First-principles data

At the WC level, an Au dopant on an Ag site (AuAg) in MgLaAg2 (P63/mmc, No. 194) (1 of 16 replaced) (remark: doubtful: it includes the strain energy of another functional's geometry) shows a substitution energy of -0.96 eV. According to GGA-PBEsol, the (100) surface of Fe5Co4Ge (C2/m) (5.7 Å film) has a surface energy of 3.10 J/m². According to optB88-vdW, the (11-20) surface of CoAl5 (P-3m1) (8.4 Å film) (remark: doubtful) has a density of states within about 0.2 eV of the Fermi level of 0.576 states/eV per atom. According to HSE06 hybrid DFT, the (100) surface of BaSrCdAs2 (Cmc21) (9.0 Å film) has an ionization potential of 3.89 eV. At the HSE06 hybrid DFT level, a neutral vacant Bi site (VBi) (site 4 of 4) in GeBi4S7 (Cm, No. 8) (simulation box of 36 atoms) (remark: doubtful) shows a computed widest gap near the Fermi level of 0.703 eV. According to DFT-LDA, a Ga dopant on a Sc site (GaSc) (next to 2 As, 3 Sb and 1 Te) in Sc4Sb2AsTe (P2/m, No. 10) (1 of 16 replaced) (remark: doubtful: it includes the strain energy of another functional's geometry) has a substitution energy of 2.93 eV. At the GGA-PBEsol level, CuAl4 (R-3m, No. 166) shows a lowest optical phonon at the zone centre (negative if imaginary) of 92.65 cm⁻¹. According to PET-OMat-S (machine-learned potential), the (010) surface of Ti2NbC (C2/m) (10.6 Å film) has a surface energy of 2.24 J/m². According to HSE06 hybrid DFT, the (10-11) surface of hexagonal La2O3 (P-3m1) (8.9 Å film) has a surface energy of 1.13 J/m². According to GGA-PBEsol, HfRhAs (Pnma, No. 62) (remark: doubtful) has a density of states within about 0.4 eV of the Fermi level of 0.252 states/eV per atom. According to HSE06 hybrid DFT, a sheet of PbAt2 (R-3m, No. 166) (layer number N = 1) has a computed band gap of 2.66 eV. According to MACE-MPA-0 (machine-learned potential), a neutral vacant Al site (VAl) in YAu2Al2 (I4/mmm, No. 139) (pure-element reservoirs, 25-atom supercell) has a formation energy of 1.40 eV.